Computed values

r2SCAN shifted to the HSE06 gap predicts that Na2DyWO4(PO4) (Ibca) (remark: 4f levels left out) has a direct absorption edge (α = 1 μm⁻¹) of 6.51 eV, a calculated absorption threshold measured from the band-gap energy of 0.05 eV, a direct absorption edge (α = 10 μm⁻¹) of 6.76 eV, a direct contribution to the absorption coefficient at 589 nm of 0.00 per μm and an ideal solar cell efficiency for a 0.5 μm thick absorber with direct absorption only of 0.0 %.
r2SCAN meta-GGA predicts that Y2Ni3Ru (R-3m) has an absorption cross section per particle volume (C_abs/V) for a small sphere immersed in water, 400 to 700 nm of 14 μm²/μm³ and an absorption cross section per particle volume (C_abs/V) for a small sphere immersed in water, 700 to 1350 nm of 4.0 μm²/μm³.
r2SCAN meta-GGA predicts that LiIrGe (P4/nmm) has an iridium 5d density of states at the Fermi energy per eV per iridium atom of 0.31, a germanium 4s density of states at the Fermi energy per eV per germanium atom of 0.028 and a germanium 4p density of states at the Fermi energy per eV per germanium atom of 0.25.
r2SCAN meta-GGA gives Ba2PbNpO6 (C2/m) a net spin moment of 0.0 μB per atom.
r2SCAN meta-GGA predicts that Na10YbSn12 (I-43m) has a K/G of 1.93, a longitudinal sound velocity of 3.05 km s⁻¹, a sound velocity v_T (shear mode) of 1.69 km s⁻¹, a mean sound velocity v_m of 1.88 km s⁻¹, a Θ_D of 179 K and a minimum lattice thermal conductivity of 0.37 W/m·K.
r2SCAN + spin-orbit coupling predicts that Zn2SiO4 (Pnma) has a spin-orbit-induced spin splitting in the valence band of 0.00 meV, a linear-in-k valence-band spin-splitting parameter of 0.00 eV Å, a conduction-band spin splitting Δ_c of 0.00 meV and a linear spin-splitting coefficient of the conduction band of 0.00 eV Å.
r2SCAN+rVV10 predicts that TcBr2 (C2/m) has a second-order elastic constant C46 of 5.6 GPa.
r2SCAN meta-GGA predicts that Cs2RbMgF6 (Fm-3m) has a largest on-site spin moment (sphere-integrated) of 0.16 Bohr magnetons and an energy difference E_non-AM − E_AM between the most stable non-altermagnetic and altermagnetic orders of -5.1 meV per magnetic atom.
r2SCAN meta-GGA gives V5Ru6Pd (Immm) a net spin moment of 0.1 μB per atom.
r2SCAN meta-GGA predicts that YCo3Ga2 (P6/mmm) has a mean net atomic charge of Y from Bader analysis of 1.67 e, a mean net atomic charge of Co from Bader analysis of -0.45 e and a mean net atomic charge of Ga from Bader analysis of -0.16 e.
r2SCAN meta-GGA predicts that Pd4PtSn10 (R-3m) has a palladium 4d density of states at the Fermi energy per eV per palladium atom of 0.19, a platinum 5d density of states at the Fermi energy per eV per platinum atom of 0.19, a tin 5s density of states at the Fermi energy per eV per tin atom of 0.098 and a tin 5p density of states at the Fermi energy per eV per tin atom of 0.26.
r2SCAN meta-GGA gives Nb2CoPt9 (P4/mmm) a local magnetic moment on Nb of 0.03 Bohr magnetons.
r2SCAN + spin-orbit coupling gives phe-beryllium phosphorus nitride a spin-orbit-induced spin splitting in the valence band of 0.00 meV, a linear-in-k valence-band spin-splitting parameter of 0.00 eV Å, a conduction-band spin splitting Δ_c of 0.00 meV and a linear spin-splitting coefficient of the conduction band of 0.00 eV Å.
r2SCAN+U+rVV10 predicts that Ni(H2PO4)2·2H2O (P21/c) has an enthalpy of formation of -1.6 eV per atom.
r2SCAN+rVV10 shifted to the HSE06 gap gives BaYAgSeS2 (Cmcm) a static refractive index n(0) of 2.45, an ε_inf of 6.02, a n(589 nm) of 2.61, a double refraction at long wavelengths of 0.048, a birefringence Δn at 589 nm of 0.063 and a direct absorption edge (α = 1 μm⁻¹) of 3.02 eV.
r2SCAN meta-GGA predicts that Ag5BiF8 (I-4) has a calculated electronic band gap of 2.1 eV.